[r2SCAN shifted to the HSE06 gap] MnSc3Se6 (R-3): long-wavelength refractive index = 3.61, electronic dielectric constant = 13.0, refractive index at a wavelength of 589 nm = 3.05, optical birefringence (λ → ∞) = 0.076, birefringence at 589 nm = 0.244, energy at which direct absorption first reaches 1 per micrometre = 0.54 eV
[r2SCAN shifted to the HSE06 gap] DyPN2 (Pmmn): long-wavelength refractive index = 2.35, electronic dielectric constant = 5.50, refractive index at a wavelength of 589 nm = 2.50, optical birefringence (λ → ∞) = 0.369, birefringence at 589 nm = 0.450, energy at which direct absorption first reaches 1 per micrometre = 3.00 eV
[r2SCAN+U+rVV10 shifted to the HSE06 gap] saltonseaite (K₃NaMnCl₆): long-wavelength refractive index = 1.63, electronic dielectric constant = 2.67, refractive index at a wavelength of 589 nm = 1.65, optical birefringence (λ → ∞) = 0.004, birefringence at 589 nm = 0.005, V_d = 48
[r2SCAN+U shifted to the HSE06 gap] CoPdO3 (R-3): long-wavelength refractive index = 3.02, electronic dielectric constant = 9.11, refractive index at a wavelength of 589 nm = 3.64, optical birefringence (λ → ∞) = 0.063, birefringence at 589 nm = 0.123, energy at which direct absorption first reaches 1 per micrometre = 2.29 eV
[r2SCAN shifted to the HSE06 gap] NaLaOsH₆ (F-43m): long-wavelength refractive index = 2.20, electronic dielectric constant = 4.86, refractive index at a wavelength of 589 nm = 2.28, V_d = 21, energy at which direct absorption first reaches 1 per micrometre = 4.00 eV, calculated blueshift of the absorption onset from the bandgap = 0.27 eV
[r2SCAN shifted to the HSE06 gap] Rb₂KTbF₆ (P2₁/c): long-wavelength refractive index = 1.42, electronic dielectric constant = 2.01, refractive index at a wavelength of 589 nm = 1.43, optical birefringence (λ → ∞) = 0.003, birefringence at 589 nm = 0.003, V_d = 97
[r2SCAN+U shifted to the HSE06 gap] RaSrMn₂O₆ (P6₃/mmc): long-wavelength refractive index = 2.31, electronic dielectric constant = 5.34, refractive index at a wavelength of 589 nm = 2.43, optical birefringence (λ → ∞) = 0.111, birefringence at 589 nm = 0.137, V_d = 14
[r2SCAN+U shifted to the HSE06 gap] U₂AmO₆ (P2): long-wavelength refractive index = 2.68, electronic dielectric constant = 7.17, refractive index at a wavelength of 589 nm = 2.17, optical birefringence (λ → ∞) = 0.288, birefringence at 589 nm = 0.516, energy at which direct absorption first reaches 1 per micrometre = 1.28 eV
[r2SCAN+rVV10 shifted to the HSE06 gap] NH₄Zn(HPO₄)(H₂PO₄) (P2₁/c): long-wavelength refractive index = 1.54, electronic dielectric constant = 2.38, refractive index at a wavelength of 589 nm = 1.55, optical birefringence (λ → ∞) = 0.036, birefringence at 589 nm = 0.037, V_d = 83
[r2SCAN shifted to the HSE06 gap] Tl₂PaTaO₆ (Fm-3m): long-wavelength refractive index = 2.35, electronic dielectric constant = 5.50, refractive index at a wavelength of 589 nm = 2.43, V_d = 21, energy at which direct absorption first reaches 1 per micrometre = 3.56 eV, calculated blueshift of the absorption onset from the bandgap = 0.41 eV
[r2SCAN shifted to the HSE06 gap] Na₂Mn₂S₃ (C2/c): long-wavelength refractive index = 2.12, electronic dielectric constant = 4.47, refractive index at a wavelength of 589 nm = 2.21, optical birefringence (λ → ∞) = 0.073, birefringence at 589 nm = 0.091, V_d = 15
[r2SCAN shifted to the HSE06 gap] LiY₂MnS₅ (Cmc2₁): long-wavelength refractive index = 2.82, electronic dielectric constant = 7.97, refractive index at a wavelength of 589 nm = 2.81, optical birefringence (λ → ∞) = 0.181, birefringence at 589 nm = 0.729, energy at which direct absorption first reaches 1 per micrometre = 1.34 eV